Computed values

rev-vdW-DF2 gives SiHOC(CH3)(CHC(CH3)(O)) adsorbed on Rh(100) (remark: some starts fell apart, so it may be short-lived) a smallest bond length between C of the adsorbate and Rh of the surface of 2.11 Å, a smallest bond length between O of the adsorbate and Rh of the surface of 2.12 Å, a smallest bond length between Si of the adsorbate and Rh of the surface of 2.41 Å, a maximum C–C bond distance in the adsorbate of 1.51 Å, a longest C–O bond in the adsorbed species of 1.41 Å and a length of the O–Si bond in the adsorbed state of 1.70 Å.